Task: estimate the HSE06 result for Re on Cd's site in wurtzite CdS (P63mc) (remark: spin-orbit coupling matters here, and is left out; less sure for a partly filled d or f shell).
Answer: (2+/3+) triple donor level above the valence band 0.43 eV, (2+/3+) triple donor level below the conduction band 1.80 eV, (+/2+) double donor level above the valence band 0.97 eV, (+/2+) double donor level below the conduction band 1.26 eV, (0/+) donor level above the valence band 1.91 eV and (0/+) donor level below the conduction band 0.32 eV

Task: estimate the r²SCAN with HSE06 band edges result for Be on Nb's site in B-Nb2O5 (C2/c) (remark: the host's gap is unsure; the carriers probably lie mostly on the host's atoms).
Answer: (0/+) donor level above the valence band 1.43 eV and (0/+) donor level below the conduction band 2.63 eV

Q: What does r2SCAN give for an arsenic–hydrogen defect pair (As_Ga–Hᵢ) in cubic AsGa (net spin 0 μB at charge +1 and 1 μB at charge 0, in a metastable form at charge +1) (remark: one charge is never the lowest (negative U); this method missed its lab check)?
A: The (0/+) donor level above the valence band is 0.40 eV and the (0/+) donor level below the conduction band is 0.56 eV.

Q: What does DD-r²SCAN give for a silicon–zirconium defect pair (Si_Al–Zr_Al) in wurtzite AlN (P6₃mc, No. 186) (in its lowest form at each charge) (remark: not checked against measurements)?
A: The (0/+) donor level above the valence band is 5.27 eV, the pressure dependence of the (+1/0) level above E_V, d(E_T − E_V)/dP is 7 meV/GPa and the linear pressure coefficient of E_CBM − ε(+1/0) is 37 meV/GPa.

Task: estimate the r2SCAN result for a silver–sodium defect pair (Ag_Zn–Na_Zn) in zinc-blende SZn (F4̄3m, No. 216) (in its lowest form at each charge) (remark: not checked against measurements).
Answer: (-/0) acceptor level above the valence band 0.03 eV, pressure dependence of the (0/-1) level above E_V, d(E_T − E_V)/dP -15 meV/GPa and linear pressure coefficient of E_CBM − ε(0/-1) 73 meV/GPa

Task: estimate the HSE06 result for a vanadium atom occupying a magnesium lattice site in B1 MgO (in its lowest form at each charge) (remark: not checked against measurements).
Answer: (+/2+) double donor level above the valence band 1.81 eV, pressure dependence of the (+2/+1) level above E_V, d(E_T − E_V)/dP -9 meV/GPa and linear pressure coefficient of E_CBM − ε(+2/+1) 73 meV/GPa

Task: estimate the DD-RSH-CAM result for Pt on Zr's site in HfZrO4 (P21) (an ordered alloy) (remark: spin-orbit coupling matters here, and is left out; less sure for a partly filled d or f shell).
Answer: (0/+) donor level above the valence band 1.77 eV, (0/+) donor level below the conduction band 4.95 eV, (4-/2-) transition level above the valence band 4.81 eV and (4-/2-) transition level below the conduction band 1.91 eV

Task: estimate the DD-r²SCAN result for a tungsten atom occupying a germanium lattice site (W_Ge) in rutile GeO₂ (P4₂/mnm, No. 136) (net spin 0 μB at charge +2 and 1 μB at charge +1).
Answer: (+/2+) double donor level above the valence band 1.96 eV and (+/2+) double donor level below the conduction band 3.04 eV

Q: What does G0W0@r²SCAN + r²SCAN relaxation energies give for a beryllium atom occupying a tantalum lattice site (Be_Ta) in B-O₅Ta₂ (remark: the host's gap is unsure; the carriers probably lie mostly on the host's atoms; not converged with the cell's size; not checked against measurements)?
A: The (+/2+) double donor level above the valence band is 0.83 eV.

Q: What does DD-RSH-CAM give for Br on N's site in BN (F-43m) (remark: a charge may not be stable)?
A: The (-/0) acceptor level above the valence band is 6.17 eV, the (-/0) acceptor level below the conduction band is 0.37 eV, the (2-/-) double acceptor level above the valence band is 6.24 eV and the (2-/-) double acceptor level below the conduction band is 0.30 eV.

Task: estimate the r²SCAN+rVV10 + spin-orbit coupling result for an adatom of Pt on free-standing monolayer 1T-ZrS2 (remark: one charge is never the lowest in HSE06 (negative U); such values missed their lab check).
Answer: (0/+) donor level above the valence band 0.13 eV, (0/+) donor level below the conduction band 1.37 eV and (+1/0) charge transition level relative to the vacuum level -6.63 eV

Task: estimate the HSE06 result for a phosphorus atom occupying a selenium lattice site (P_Se) in zinc-blende SeZn (F4̄3m, No. 216) (in its lowest form at each charge) (remark: not checked against measurements).
Answer: (-/0) acceptor level above the valence band 0.36 eV, pressure dependence of the (0/-1) level above E_V, d(E_T − E_V)/dP -9 meV/GPa and linear pressure coefficient of E_CBM − ε(0/-1) 81 meV/GPa
In experiments on SeZn (F-43m), the defect level above the valence band is 85 meV, or 0.085 eV (for P, acceptor, shallower of two listed levels).

Task: estimate the r²SCAN with HSE06 band edges result for a palladium atom occupying an aluminum lattice site (Pd_Al) in ordered In₀.₁₂₅Al₀.₈₇₅N (Cm, No. 8) (an ordered alloy, on the 2a site with 4 N neighbours at a mean 1.91 Å) (remark: less sure for a partly filled d or f shell; a charge may not be stable; the host's gap may be too narrow).
Answer: (+/2+) double donor level above the valence band 0.25 eV and (+/2+) double donor level below the conduction band 4.28 eV

Q: What does HSE06 on r²SCAN geometries give for an extra Ru atom in amorphous Ge2As3Se5 (mean over cells' lowest sites) (remark: not checked against measurements; a learned potential made the glass; the guest binds to a flaw of the glass in some cells)?
A: The (+/2+) double donor level above the valence band is 0.18 eV, the (0/+) donor level above the valence band is 0.50 eV and the (-/0) acceptor level above the valence band is 1.27 eV.

Q: What does HSE06 give for As on O's site in bixbyite In2O3 (Ia-3) (remark: an unsure finite-size correction; the carriers may be the host's own; a charge may not be stable; the host's gap may be too narrow; not checked against measurements)?
A: The (5+/7+) transition level above the valence band is 0.55 eV and the (5+/7+) transition level below the conduction band is 2.06 eV.

Q: What does r²SCAN+rVV10 give for the Au adatom on freestanding 1L-WSe₂ (2H, biaxial strain ε = +2%) (remark: such values missed their lab check)?
A: The (0/+) donor level above the valence band is 0.09 eV, the (0/+) donor level below the conduction band is 1.36 eV, the (+1/0) charge transition level relative to the vacuum level is -5.35 eV, the (-/0) acceptor level above the valence band is 1.43 eV, the (-/0) acceptor level below the conduction band is 0.02 eV and the (0/-1) charge transition level relative to the vacuum level is -4.00 eV.

Task: estimate the HSE06 result for P on Si's site next to a vacancy of O in ZrSiO4 (I41/amd) (in its lowest form at each charge) (remark: the spin is unsure; not checked against measurements).
Answer: (-/0) acceptor level above the valence band 5.60 eV, pressure dependence of the (0/-1) level above E_V, d(E_T − E_V)/dP -2 meV/GPa and linear pressure coefficient of E_CBM − ε(0/-1) 29 meV/GPa

Q: What does HSE06 give for a substitutional scandium impurity (Sc_C) in C (Fd3̄m, No. 227) (net spin 1 μB at charge 0 and 0 μB at charge -1)?
A: The (-/0) acceptor level above the valence band is 2.02 eV and the (-/0) acceptor level below the conduction band is 3.27 eV.

Task: estimate the r²SCAN+rVV10 with HSE06 band edges result for a tungsten atom occupying a lead lattice site (W_Pb) in rock-salt PbSe (remark: spin-orbit coupling matters here, and is left out; less sure for a partly filled d or f shell; a charge may not be stable; this method missed its lab check).
Answer: (3+/4+) transition level above the valence band 0.26 eV, (3+/4+) transition level below the conduction band 0.46 eV, (2+/3+) triple donor level above the valence band 0.26 eV, (2+/3+) triple donor level below the conduction band 0.46 eV, (+/2+) double donor level above the valence band 0.40 eV and (+/2+) double donor level below the conduction band 0.32 eV

Task: estimate the r2SCAN result for a gold atom occupying a gallium lattice site (Au_Ga) in beta-Ga₂O₃ (C2/m, No. 12) (on the Ga site with 6 O neighbours at a mean 2.00 Å, net spin 1 μB at charge -1 and 0 μB at charge -2) (remark: it has rearranged away from the named sites; this method missed its lab check).
Answer: (2-/-) double acceptor level above the valence band 2.71 eV and (2-/-) double acceptor level below the conduction band 0.31 eV

Q: What does r²SCAN+rVV10 on r²SCAN geometries give for an Rh atom inserted into amorphous GeSe (mean over cells' lowest sites) (remark: not checked against measurements; a learned potential made the glass; charge or spin leaves the guest in some cells)?
A: The (-/0) acceptor level above the valence band is 0.52 eV.

Q: What does HISS give for a tin–tungsten defect pair (Sn_In–W_In) in GaInO₄Zn (P2/m, No. 10) (with its cations ordered, on the In site with 6 O neighbours at a mean 2.19 Å and the In site with 6 O neighbours at a mean 2.19 Å, net spin 1 μB at charge +3 and 2 μB at charge +2, in a metastable form at charge +2) (remark: the pair isn't bound at some charges; this method missed its lab check)?
A: The (2+/3+) triple donor level above the valence band is 2.84 eV and the (2+/3+) triple donor level below the conduction band is 1.21 eV.

Task: estimate the DD-PBE0 on r²SCAN geometries result for an extra Ni atom in amorphous Ta2O5 (mean over cells' lowest sites) (remark: not checked against measurements; a learned potential made the glass).
Answer: (2+/3+) triple donor level above the valence band 1.13 eV, (+/2+) double donor level above the valence band 3.86 eV and (0/+) donor level above the valence band 4.54 eV

Q: What does G0W0@r²SCAN + r²SCAN+rVV10 relaxation energies give for a carbon interstitial (Cᵢ) in ordered Ga₀.₅Al₀.₅Sb (P4̄m2, No. 115) (an ordered alloy) (remark: a charge may not be stable; a lower state may be missing; spin-orbit coupling matters here, and is left out; not converged with the cell's size; not checked against measurements)?
A: The (2-/-) double acceptor level above the valence band is 1.01 eV.

Task: estimate the HSE06 result for a nitrogen–tantalum defect pair (N_O–Ta_Zr) in monoclinic O₂Zr (in its lowest form at each charge) (remark: the pair may not be bound; its two charges lie on unlike sites or axes; not checked against measurements).
Answer: (0/3+) transition level above the valence band 1.59 eV, pressure dependence of the (+3/0) level above E_V, d(E_T − E_V)/dP -7 meV/GPa and linear pressure coefficient of E_CBM − ε(+3/0) 3 meV/GPa

Task: estimate the DD-r²SCAN result for a silver–hydrogen defect pair (Ag_Si–Hᵢ) in Si-I (in its lowest form at each charge) (remark: the spin is unsure).
Answer: (0/+) donor level above the valence band 0.20 eV, pressure dependence of the (+1/0) level above E_V, d(E_T − E_V)/dP 28 meV/GPa and linear pressure coefficient of E_CBM − ε(+1/0) -45 meV/GPa

Task: estimate the HSE06 result for a carbon–lutetium defect pair (C_O–Lu_Hf) in monoclinic HfO₂ (P2₁/c, No. 14) (in its lowest form at each charge) (remark: its two charges lie on unlike sites or axes; not checked against measurements).
Answer: (2+/3+) triple donor level above the valence band 2.68 eV, pressure dependence of the (+3/+2) level above E_V, d(E_T − E_V)/dP -41 meV/GPa and linear pressure coefficient of E_CBM − ε(+3/+2) 42 meV/GPa

Task: estimate the HISS result for a silicon–fluorine defect pair (Si_C–Fᵢ) in 4H-CSi (P6₃mc, No. 186) (on the hexagonal site of C, net spin 0 μB at charge +1 and 1 μB at charge 0, in a metastable form at charge +1) (remark: one charge is never the lowest (negative U); this method missed its lab check).
Answer: (0/+) donor level above the valence band 2.27 eV and (0/+) donor level below the conduction band 1.41 eV

Q: What does DD-RSH-CAM give for Ir on Cd's site in Mg3CdTe4 (P-43m) (an ordered alloy) (remark: spin-orbit coupling matters here, and is left out; less sure for a partly filled d or f shell; a charge may not be stable)?
A: The (+/2+) double donor level above the valence band is 0.25 eV and the (+/2+) double donor level below the conduction band is 3.11 eV.

Task: estimate the HSE06 result for an iodine atom occupying a selenium lattice site (I_Se) in 2H-MoSe₂ (P6₃/mmc, No. 194) (remark: not converged with the cell's size; this method missed its lab check).
Answer: (0/+) donor level above the valence band 0.94 eV and (0/+) donor level below the conduction band 0.47 eV

Q: What does HSE06 + a hydrogenic model with r²SCAN's band mass give for a rhenium atom occupying an indium lattice site (Re_In) in w-InN (remark: an unsure finite-size correction; spin-orbit coupling matters here, and is left out; less sure for a partly filled d or f shell; this method missed its lab check)?
A: The (3+/4+) transition level above the valence band is 0.59 eV, the (3+/4+) transition level below the conduction band is 0.09 eV, the (2+/3+) triple donor level above the valence band is 0.63 eV, the (2+/3+) triple donor level below the conduction band is 0.05 eV, the (+/2+) double donor level above the valence band is 0.66 eV and the (+/2+) double donor level below the conduction band is 0.02 eV.

Task: estimate the G0W0@r²SCAN + r²SCAN+rVV10 relaxation energies result for a gold interstitial (Auᵢ) in stibnite (S₃Sb₂) (remark: a lower state may be missing; spin-orbit coupling matters here, and is left out; less sure for a partly filled d or f shell; a charge may not be stable; not converged with the cell's size; not checked against measurements).
Answer: (+/3+) transition level above the valence band 0.13 eV